Crystal & Symmetry & Case & Functional & Remark & Result \\
\hline
hafnium zirconate (HfZrO$_4$) & Pc & N–Y defect pair ($\mathrm{N_{O}}$–$\mathrm{Y_{Zr}}$), alloy with ordered site occupancies, energetically preferred defect structure taken separately for each charge & DFT-r2SCAN & the supercell may bias an open shell's anisotropy; not checked against measurements & algebraically smallest eigenvalue of P$_{ij}$, the elastic dipole tensor, in the +1 charge state with E$_F$ at the valence-band edge (positive if the crystal expands) 7.6 eV; elastic dipole P$_{mid}$ (intermediate eigenvalue, positive for outward expansion of the crystal), charge +1, E$_F$ = VBM 15.2 eV; P$_{max}$(q = +1, E$_F$ = E$_{VBM}$), largest eigenvalue of the elastic dipole tensor (positive = expansion) 23.3 eV \\
elemental silicon (Si) & - & Al-vacancy complex ($\mathrm{Al_{Si}}$–$\mathrm{V_{Si}}$), lowest-energy structure taken separately for each charge & DD-r²SCAN & the spin is unsure & algebraically smallest eigenvalue of P$_{ij}$, the elastic dipole tensor, in the -1 charge state with E$_F$ at the valence-band edge (positive if the crystal expands) -23.9 eV; elastic dipole P$_{mid}$ (intermediate eigenvalue, positive for outward expansion of the crystal), charge -1, E$_F$ = VBM -6.5 eV; P$_{max}$(q = -1, E$_F$ = E$_{VBM}$), largest eigenvalue of the elastic dipole tensor (positive = expansion) -6.5 eV \\
alpha-quartz silicon(IV) oxide & - & C–Cu defect pair ($\mathrm{C_{O}}$–$\mathrm{Cu_{i}}$), lowest-energy structure taken separately for each charge & HSEsol & not checked against measurements & algebraically smallest eigenvalue of P$_{ij}$, the elastic dipole tensor, in the -1 charge state with E$_F$ at the valence-band edge (positive if the crystal expands) 1.7 eV; elastic dipole P$_{mid}$ (intermediate eigenvalue, positive for outward expansion of the crystal), charge -1, E$_F$ = VBM 4.8 eV; P$_{max}$(q = -1, E$_F$ = E$_{VBM}$), largest eigenvalue of the elastic dipole tensor (positive = expansion) 9.2 eV \\
m-hafnium(IV) oxide & - & Fe in an interstitial position, lowest-energy structure taken separately for each charge & DFT-HSE06 & the supercell may bias an open shell's anisotropy; not checked against measurements & algebraically smallest eigenvalue of P$_{ij}$, the elastic dipole tensor, in the +1 charge state with E$_F$ at the valence-band edge (positive if the crystal expands) 2.1 eV; elastic dipole P$_{mid}$ (intermediate eigenvalue, positive for outward expansion of the crystal), charge +1, E$_F$ = VBM 9.0 eV; P$_{max}$(q = +1, E$_F$ = E$_{VBM}$), largest eigenvalue of the elastic dipole tensor (positive = expansion) 14.2 eV \\
4H-carborundum & - & Ga–Si defect pair ($\mathrm{Ga_{Si}}$–$\mathrm{Si_{C}}$), lowest-energy structure taken separately for each charge & DFT-r2SCAN & the pair may not be bound; not checked against measurements & algebraically smallest eigenvalue of P$_{ij}$, the elastic dipole tensor, in the -1 charge state with E$_F$ at the valence-band edge (positive if the crystal expands) 24.5 eV; elastic dipole P$_{mid}$ (intermediate eigenvalue, positive for outward expansion of the crystal), charge -1, E$_F$ = VBM 26.9 eV; P$_{max}$(q = -1, E$_F$ = E$_{VBM}$), largest eigenvalue of the elastic dipole tensor (positive = expansion) 31.2 eV \\
zinc monoxide (ZnO) & - & Li–Li defect pair ($\mathrm{Li_{Zn}}$–$\mathrm{Li_{Zn}}$), lowest-energy structure taken separately for each charge & DFT-r2SCAN & not checked against measurements & lowest principal value of the force dipole tensor at defect charge q = 0 (positive when it dilates the crystal) -1.5 eV; median of the three elastic dipole tensor eigenvalues for the defect with charge 0 (positive when the crystal tends to expand) 1.8 eV; largest principal value of the elastic dipole tensor in charge state 0 (positive for lattice expansion) 5.0 eV \\
rhombohedral lanthanum aluminium oxide & - & F in an interstitial position, in the energetically most favorable arrangement on its migration route & DFT-r2SCAN & rough, as the host's stress is far from linear; depends on the cell's size; a rival form or path lies close; not checked against measurements & algebraically smallest eigenvalue of P$_{ij}$, the elastic dipole tensor, in the +1 charge state with E$_F$ at the valence-band edge (positive if the crystal expands) 9.7 eV; elastic dipole P$_{mid}$ (intermediate eigenvalue, positive for outward expansion of the crystal), charge +1, E$_F$ = VBM 15.5 eV; P$_{max}$(q = +1, E$_F$ = E$_{VBM}$), largest eigenvalue of the elastic dipole tensor (positive = expansion) 26.4 eV \\
α-quartz GeO2 & P3121 & interstitial Sn, in the lowest form on its migration path & DFT-PBEsol & depends on the cell's size; a rival form or path lies close; not checked against measurements & algebraically smallest eigenvalue of P$_{ij}$, the elastic dipole tensor, in the +4 charge state with E$_F$ at the valence-band edge (positive if the crystal expands) -7.5 eV; elastic dipole P$_{mid}$ (intermediate eigenvalue, positive for outward expansion of the crystal), charge +4, E$_F$ = VBM -2.9 eV; P$_{max}$(q = +4, E$_F$ = E$_{VBM}$), largest eigenvalue of the elastic dipole tensor (positive = expansion) 1.7 eV \\
hafnon (hafnium(IV) silicate) & - & Al–H defect pair ($\mathrm{Al_{Si}}$–$\mathrm{H_{i}}$), lowest-energy structure taken separately for each charge & DFT-r2SCAN & not checked against measurements & lowest principal value of the force dipole tensor at defect charge q = 0 (positive when it dilates the crystal) 4.1 eV; median of the three elastic dipole tensor eigenvalues for the defect with charge 0 (positive when the crystal tends to expand) 9.4 eV; largest principal value of the elastic dipole tensor in charge state 0 (positive for lattice expansion) 12.9 eV \\
gallium monoarsenide (GaAs) & - & As–C defect pair ($\mathrm{As_{Ga}}$–$\mathrm{C_{As}}$), lowest-energy structure taken separately for each charge & DD-r²SCAN & - & algebraically smallest eigenvalue of P$_{ij}$, the elastic dipole tensor, in the +1 charge state with E$_F$ at the valence-band edge (positive if the crystal expands) -11.4 eV; elastic dipole P$_{mid}$ (intermediate eigenvalue, positive for outward expansion of the crystal), charge +1, E$_F$ = VBM -10.8 eV; P$_{max}$(q = +1, E$_F$ = E$_{VBM}$), largest eigenvalue of the elastic dipole tensor (positive = expansion) -10.8 eV \\
cubic diindium trioxide & - & Mo–O defect pair ($\mathrm{Mo_{In}}$–$\mathrm{O_{i}}$), lowest-energy structure taken separately for each charge & DFT-HSE06 & not checked against measurements & algebraically smallest eigenvalue of P$_{ij}$, the elastic dipole tensor, in the +1 charge state with E$_F$ at the valence-band edge (positive if the crystal expands) -2.2 eV; elastic dipole P$_{mid}$ (intermediate eigenvalue, positive for outward expansion of the crystal), charge +1, E$_F$ = VBM 3.3 eV; P$_{max}$(q = +1, E$_F$ = E$_{VBM}$), largest eigenvalue of the elastic dipole tensor (positive = expansion) 6.0 eV \\
β-trisilicon tetranitride & - & Al–B defect pair ($\mathrm{Al_{Si}}$–$\mathrm{B_{Si}}$), lowest-energy structure taken separately for each charge & DD-r²SCAN & the supercell may bias an open shell's anisotropy; not checked against measurements & algebraically smallest eigenvalue of P$_{ij}$, the elastic dipole tensor, in the -1 charge state with E$_F$ at the valence-band edge (positive if the crystal expands) -5.5 eV; elastic dipole P$_{mid}$ (intermediate eigenvalue, positive for outward expansion of the crystal), charge -1, E$_F$ = VBM -3.9 eV; P$_{max}$(q = -1, E$_F$ = E$_{VBM}$), largest eigenvalue of the elastic dipole tensor (positive = expansion) -0.6 eV \\